Calculated properties

SCAN0 run on La3AsS3 (P21/m, no. 11), +1.6% [001] uniaxial strain, lateral dimensions fixed finished: calculated bandgap = 1.75 eV
DFT-LDA run on ordered PbS0.25Se0.5Te0.25 (F222, no. 22), biaxially strained by +3% in the (110) plane finished: calculated bandgap = 0.00 eV
hybrid DFT (HSE06) run on purple plague (AuAl2) (Fm-3m), +2% biaxial strain in the (111) plane, other dimensions held finished: calculated bandgap = 0.00 eV; vs experiment: unstrained AuAl2 (Fm-3m): band gap 0 eV (a metal, no gap)
HSE06@PBE run on AgInTeS (I212121, no. 24), uniaxially strained by +1% along [100] finished: calculated bandgap = 1.06 eV
rev-vdW-DF2 run on Ni13CoIr2 (P4/mmm) finished: calculated bandgap = 0.00 eV
PBEsol+SOC run on CuAl2GeO6 (P-3m1, no. 164) finished: calculated bandgap = 0.00 eV
hybrid DFT (HSE06) run on ordered EuLaSb0.75As0.25 (Amm2, no. 38) finished: calculated bandgap = 0.00 eV
hybrid DFT (HSE06) run on Sc4AlSiNO8 (P21/c, no. 14), in the unit cell of Y4AlSiNO8 finished: calculated bandgap = 5.06 eV
DFT (r2SCAN) run on CdZn2SSe2 (Imm2, no. 44) finished: calculated bandgap = 1.69 eV
SCAN+rVV10 run on BaB2O3F2 (P31m), on the lattice of PbB2O3F2 finished: calculated bandgap = 8.43 eV
hybrid DFT (HSE06) run on PrSCl (P4/nmm, no. 129), sheared by +2.4% between the [110] and [001] axes finished: calculated bandgap = 1.70 eV
DFT (PBEsol) run on Hg3BeS4 (Amm2, no. 38) finished: calculated bandgap = 0.17 eV
HSEsol run on IrPtAg3Al5 (P4mm, no. 99) finished: calculated bandgap = 0.00 eV
PBEsol+D3(BJ) run on Ag3CuF8 (R-3m, no. 166) finished: calculated bandgap = 0.00 eV
DFT (PBEsol) run on TiTaCoSi2 (I-4m2) finished: calculated bandgap = 0.00 eV
WC run on ordered Ta0.75Nb0.25Al3 (Im-3m, no. 229) finished: calculated bandgap = 0.00 eV
OFR2 run on TaNi7 (Fm-3m, no. 225) finished: calculated bandgap = 0.00 eV
hybrid DFT (HSE06) run on Cd2LuPt (Cmcm, no. 63), in the unit cell of Cd2LaPt finished: calculated bandgap = 0.00 eV
rSCAN run on K2CdGe (Cmcm, no. 63), under 1 GPa pressure finished: calculated bandgap = 0.17 eV
evGW0@r²SCAN run on ordered Na0.5Li0.5TaO3 (R3, no. 146), R3 chemical order, 23% hetero-pairs finished: calculated bandgap = 4.95 eV
rSCAN run on Pb2SnZnSe4 (P4/mmm), on the lattice of Pb2SnZnS4 finished: calculated bandgap = 0.00 eV
r²SCANh run on MnAlBSnO6 (R3, no. 146) finished: calculated bandgap = 2.31 eV
PBEsol+SOC run on FeNi3 (I4/mmm), on the lattice of FePd3 finished: calculated bandgap = 0.00 eV
HISS run on ZnTe, sheared by +1.2% between the [110] and [001] axes finished: calculated bandgap = 2.61 eV; vs experiment: unstrained ZnTe (zinc blende, F-43m): band gap 2.25 eV